First-principles data

| formula | case | theory | remark | shift of the vacuum level by the adsorbate (relative to the adsorbate-free surface) [eV] |
|---|---|---|---|---|
| α-cristobalite SiO2(101) with 4.9 Q³ silanols/nm² | adsorbed product of the step O-SiMe2(NMe2)* → O-SiHMe2* + MeN=CH2 (earlier: SiMe2(NMe2)2 binds at O-H and loses NMe2 as HNMe2), surface concentration Γ = 0.61 nm⁻² | r2SCAN on r2SCAN+rVV10 geometries | the product may have lower forms | -0.39 |